{"formula": "Rb₃RhH₆", "sg": "Fm3̄m", "case": "uniaxially strained by -1.6% along [110]", "xc": "WC", "V/N [Å³ per atom]": 15.9}
{"formula": "Cd₂Hg₃STe₄", "sg": "Cm", "xc": "PBEsol", "Hill-averaged shear modulus G_H [GPa]": 14.23, "VRH-averaged elastic modulus E [GPa]": 38.50, "ν_VRH": 0.353, "aggregate compressional wave velocity V_P [km s⁻¹]": 2.984, "isotropic aggregate V_S [km s⁻¹]": 1.422, "Debye characteristic temperature from elastic data [K]": 149.5}